A pair made of a sulfur-for-oxygen substitution and a silicon-site vacancy (S(O)–V(Si)) in α-quartz silicon(IV) oxide (most stable geometry for each charge state) was studied in HSE06 (remark: depends on the cell's size; not checked against measurements), where its ΔE_form at ε_vol = -1.5% (hydrostatic), q = -2, EF at VBM equals -10 meV, its ΔE_form at ε_vol = +1.5% (hydrostatic), q = -2, EF at VBM equals 16 meV, its change in defect formation energy at -2% biaxial strain in the (001) plane for charge state -2, with the Fermi level at the VBM equals 62 meV, its change in defect formation energy at +2% biaxial strain in the (001) plane for charge state -2, with the Fermi level at the VBM equals -6 meV, its formation energy at -1% strain under [100] uniaxial stress relative to the unstrained crystal, charge state -2, energetically most favourable orientation, Fermi level at the valence band maximum equals -8 meV and its formation energy at +1% strain under [100] uniaxial stress relative to the unstrained crystal, charge state -2, energetically most favourable orientation, Fermi level at the valence band maximum equals -81 meV.
Within HSE06, a pair made of a lanthanum-for-zirconium substitution and an oxygen-site vacancy (La(Zr)–V(O)) in hafnium zirconate (HfZrO4) [Pc, no. 7] (atomically ordered alloy, global-minimum geometry for each charge state q) (remark: not checked against measurements) is found to have a ΔE_form at ε_vol = -1.5% (hydrostatic), q = +1, EF at VBM of 162 meV, a ΔE_form at ε_vol = +1.5% (hydrostatic), q = +1, EF at VBM of -173 meV, a change in defect formation energy at -2% biaxial strain in the (001) plane for charge state +1, with the Fermi level at the VBM of 207 meV, a change in defect formation energy at +2% biaxial strain in the (001) plane for charge state +1, with the Fermi level at the VBM of -260 meV, a ΔEf (q = +1, EF = E_VBM) at -1% strain under uniaxial stress along [100] of 72 meV and a ΔEf (q = +1, EF = E_VBM) at +1% strain under uniaxial stress along [100] of -74 meV.
A pair made of a carbon interstitial and fluorine at an interstitial site (C(i)–F(i)) in 4H-carborundum [P63mc, no. 186] (most stable geometry for each charge state) was studied in HSE06 (remark: not checked against measurements), where its ΔE_form at ε_vol = -1.5% (hydrostatic), q = -2, EF at VBM equals 393 meV, its ΔE_form at ε_vol = +1.5% (hydrostatic), q = -2, EF at VBM equals -384 meV, its change in defect formation energy at -2% biaxial strain in the (001) plane for charge state -2, with the Fermi level at the VBM equals 933 meV, its change in defect formation energy at +2% biaxial strain in the (001) plane for charge state -2, with the Fermi level at the VBM equals -1297 meV, its formation energy at -1% strain under [100] uniaxial stress relative to the unstrained crystal, charge state -2, energetically most favourable orientation, Fermi level at the valence band maximum equals 30 meV and its formation energy at +1% strain under [100] uniaxial stress relative to the unstrained crystal, charge state -2, energetically most favourable orientation, Fermi level at the valence band maximum equals -354 meV.
Within HSE06, substitutional mercury (Hg(Ge)) in diamond-cubic germanium (most stable geometry for each charge state) (remark: the spin is unsure) is found to have a formation energy relative to the unstrained crystal at -1.5% hydrostatic volume strain, defect charge 0 of 72 meV, a formation energy relative to the unstrained crystal at +1.5% hydrostatic volume strain, defect charge 0 of -71 meV, a strain-induced change in formation energy of the defect in charge state 0, most favourable orientation, (001) biaxial strain of -2% of -25 meV, a change in defect formation energy at -1% strain under uniaxial stress along [110] for charge state 0, most favorable orientation of -1 meV and a change in defect formation energy at +1% strain under uniaxial stress along [110] for charge state 0, most favorable orientation of -82 meV.
Within HSE06, C on O's site next to Hf on Al's site in alpha-Al2O3 [R-3c] (in its lowest form at each charge) (remark: not checked against measurements) is found to have a ΔE_form at ε_vol = -1.5% (hydrostatic), q = -1, EF at VBM of 425 meV, a ΔE_form at ε_vol = +1.5% (hydrostatic), q = -1, EF at VBM of -416 meV, a change in defect formation energy at -2% biaxial strain in the (001) plane for charge state -1, with the Fermi level at the VBM of 934 meV, a change in defect formation energy at +2% biaxial strain in the (001) plane for charge state -1, with the Fermi level at the VBM of -1097 meV, a formation energy at -1% strain under [100] uniaxial stress relative to the unstrained crystal, charge state -1, energetically most favourable orientation, Fermi level at the valence band maximum of 153 meV and a formation energy at +1% strain under [100] uniaxial stress relative to the unstrained crystal, charge state -1, energetically most favourable orientation, Fermi level at the valence band maximum of -204 meV.
Within HSE06, a pair made of substitutional antimony and substitutional selenium (Sb(Si)–Se(Si)) in diamond cubic elemental silicon [Fd-3m, no. 227] (most stable geometry for each charge state) is found to have a formation energy relative to the unstrained crystal at -1.5% hydrostatic volume strain, defect charge 0 of 132 meV, a formation energy relative to the unstrained crystal at +1.5% hydrostatic volume strain, defect charge 0 of -133 meV, a strain-induced change in formation energy of the defect in charge state 0, most favourable orientation, (001) biaxial strain of -2% of 146 meV, a change in defect formation energy at -1% strain under uniaxial stress along [110] for charge state 0, most favorable orientation of 13 meV and a change in defect formation energy at +1% strain under uniaxial stress along [110] for charge state 0, most favorable orientation of -86 meV.
Within HSE06, a pair made of a beryllium-for-aluminum substitution and a hafnium-for-aluminum substitution (Be(Al)–Hf(Al)) in wurtzite aluminium nitride [P63mc, no. 186] (most stable geometry for each charge state) (remark: not checked against measurements) is found to have a ΔE_form at ε_vol = -1.5% (hydrostatic), q = +1, EF at VBM of 122 meV, a ΔE_form at ε_vol = +1.5% (hydrostatic), q = +1, EF at VBM of -123 meV, a change in defect formation energy at -2% biaxial strain in the (001) plane for charge state +1, with the Fermi level at the VBM of 70 meV, a change in defect formation energy at +2% biaxial strain in the (001) plane for charge state +1, with the Fermi level at the VBM of -96 meV, a formation energy at -1% strain under [100] uniaxial stress relative to the unstrained crystal, charge state +1, energetically most favourable orientation, Fermi level at the valence band maximum of 6 meV and a formation energy at +1% strain under [100] uniaxial stress relative to the unstrained crystal, charge state +1, energetically most favourable orientation, Fermi level at the valence band maximum of -17 meV.
Mg on Ga's site next to S on As's site in zinc-blende GaAs [F-43m] (in its lowest form at each charge) was studied in HSE06, where its formation energy relative to the unstrained crystal at -1.5% hydrostatic volume strain, defect charge 0 equals 14 meV, its formation energy relative to the unstrained crystal at +1.5% hydrostatic volume strain, defect charge 0 equals -16 meV, its strain-induced change in formation energy of the defect in charge state 0, most favourable orientation, (001) biaxial strain of -2% equals 9 meV, its strain-induced change in formation energy of the defect in charge state 0, most favourable orientation, (001) biaxial strain of +2% equals -36 meV, its change in defect formation energy at -1% strain under uniaxial stress along [110] for charge state 0, most favorable orientation equals 4 meV and its change in defect formation energy at +1% strain under uniaxial stress along [110] for charge state 0, most favorable orientation equals -8 meV.
Within HSE06, a pair made of an yttrium-for-hafnium substitution and an yttrium-for-hafnium substitution (Y(Hf)–Y(Hf)) in ferroelectric orthorhombic hafnium(IV) oxide (most stable geometry for each charge state) (remark: not checked against measurements) is found to have a formation energy relative to the unstrained crystal at -1.5% hydrostatic volume strain, defect charge 0 of 384 meV, a formation energy relative to the unstrained crystal at +1.5% hydrostatic volume strain, defect charge 0 of -374 meV, a ΔE_form (-2% biaxial strain, (001) plane, q = 0) of 635 meV, a ΔE_form (+2% biaxial strain, (001) plane, q = 0) of -607 meV, a change in defect formation energy at -1% strain under uniaxial stress along [100], charge state 0 of 57 meV and a change in defect formation energy at +1% strain under uniaxial stress along [100], charge state 0 of -59 meV.